Calculated properties

Within DFT (r2SCAN), VRh<sub>3</sub>Pt<sub>2</sub> (Cmmm) is found to have an average imaginary part of the interband relative permittivity (800–2500 nm) of 90.
Within DFT (r2SCAN), SrHgCd (P-6m2) is found to have an average imaginary part of the interband relative permittivity (800–2500 nm) of 28.
Ti<sub>4</sub>MnIr<sub>5</sub> (P4/mmm) was studied in DFT (r2SCAN), where its average imaginary part of the interband relative permittivity (800–2500 nm) equals 28.
Within DFT (r2SCAN), CaMgAu<sub>6</sub> (P4/mmm) is found to have an average imaginary part of the interband relative permittivity (800–2500 nm) of 28.
HfNbSi (I4/mmm) was studied in DFT (r2SCAN), where its average imaginary part of the interband relative permittivity (800–2500 nm) equals 33.
Within r2SCAN+rVV10, La<sub>4</sub>SiAsSe<sub>2</sub> (P2/m) is found to have an average imaginary part of the interband relative permittivity (800–2500 nm) of 3.6.
Mo<sub>2</sub>Cr<sub>3</sub>C<sub>2</sub> (C2/m) was studied in DFT (r2SCAN), where its average imaginary part of the interband relative permittivity (800–2500 nm) equals 58.
PdCu<sub>4</sub>Au (P2<sub>1</sub>/m) was studied in DFT (r2SCAN), where its average imaginary part of the interband relative permittivity (800–2500 nm) equals 29.
SrRh<sub>3</sub>P<sub>3</sub> (C2/m) was studied in DFT (r2SCAN), where its average imaginary part of the interband relative permittivity (800–2500 nm) equals 29.
Within DFT (r2SCAN), Sc<sub>2</sub>Mg<sub>2</sub>Ag<sub>3</sub>Zn (P-4m2) is found to have an average imaginary part of the interband relative permittivity (800–2500 nm) of 32.
Within DFT (r2SCAN), MgRh<sub>4</sub>Zn<sub>2</sub>Sn (P4/mmm) is found to have an average imaginary part of the interband relative permittivity (800–2500 nm) of 17.
Within DFT (r2SCAN), TaRu (Cmmm) is found to have an average imaginary part of the interband relative permittivity (800–2500 nm) of 24.
Within DFT (r2SCAN), Sm<sub>5</sub>Si<sub>3</sub>C (P6<sub>3</sub>/mcm) is found to have an average imaginary part of the interband relative permittivity (800–2500 nm) of 22.
Within DFT (r2SCAN), Nb<sub>5</sub>MoRu<sub>2</sub> (I4/mmm) is found to have an average imaginary part of the interband relative permittivity (800–2500 nm) of 54.
La<sub>4</sub>Pd<sub>5</sub>Pt<sub>2</sub> (P2/m) was studied in DFT (r2SCAN), where its average imaginary part of the interband relative permittivity (800–2500 nm) equals 24.
Sr<sub>2</sub>ZnSbO<sub>6</sub> (I4/m) was studied in DFT (r2SCAN), where its average imaginary part of the interband relative permittivity (800–2500 nm) equals 4.0.
Within DFT (r2SCAN), Mg<sub>3</sub>Zn<sub>4</sub>Ga<sub>4</sub> (Immm) is found to have an average imaginary part of the interband relative permittivity (800–2500 nm) of 29.
Ru<sub>4</sub>Ir<sub>5</sub> (I4/mmm) was studied in DFT (r2SCAN), where its average imaginary part of the interband relative permittivity (800–2500 nm) equals 60.
Within DFT (r2SCAN), LaTiB4 (P6/mmm) is found to have an average imaginary part of the interband relative permittivity (800–2500 nm) of 24.
CrFe2Pt (P4/mmm) was studied in DFT (r2SCAN), where its average imaginary part of the interband relative permittivity (800–2500 nm) equals 23.
Within DFT (r2SCAN), Ti3Co4In (P4/mmm) is found to have an average imaginary part of the interband relative permittivity (800–2500 nm) of 20.
Within DFT (r2SCAN), HfMoAl (Pnma) is found to have an average imaginary part of the interband relative permittivity (800–2500 nm) of 34.
YCoSi<sub>2</sub> (Cmcm) was studied in DFT (r2SCAN), where its average imaginary part of the interband relative permittivity (800–2500 nm) equals 24.
NiSbAs (P2/m) was studied in DFT (r2SCAN), where its average imaginary part of the interband relative permittivity (800–2500 nm) equals 29.
Within DFT (r2SCAN), Zr<sub>2</sub>Ru<sub>5</sub>InB<sub>2</sub> (P4/mbm) is found to have an average imaginary part of the interband relative permittivity (800–2500 nm) of 27.
Within DFT (r2SCAN), SrLa<sub>2</sub>Zn<sub>2</sub>Ga<sub>2</sub> (R-3m) is found to have an average imaginary part of the interband relative permittivity (800–2500 nm) of 33.
LaPtAg (Pmma) was studied in DFT (r2SCAN), where its average imaginary part of the interband relative permittivity (800–2500 nm) equals 26.
Pt<sub>2</sub>Ag<sub>8</sub>Au (C2/m) was studied in DFT (r2SCAN), where its average imaginary part of the interband relative permittivity (800–2500 nm) equals 29.
Ti<sub>6</sub>NbRu<sub>5</sub> (Immm) was studied in DFT (r2SCAN), where its average imaginary part of the interband relative permittivity (800–2500 nm) equals 27.
Pd<sub>2</sub>Ag<sub>2</sub>Bi (C2/m) was studied in DFT (r2SCAN), where its average imaginary part of the interband relative permittivity (800–2500 nm) equals 32.
OsB2 (P63/mmc) was studied in DFT (r2SCAN), where its average imaginary part of the interband relative permittivity (800–2500 nm) equals 25.
Within DFT (r2SCAN), La<sub>2</sub>Rh<sub>2</sub>Pd<sub>4</sub>B (P4/mmm) is found to have an average imaginary part of the interband relative permittivity (800–2500 nm) of 9.9.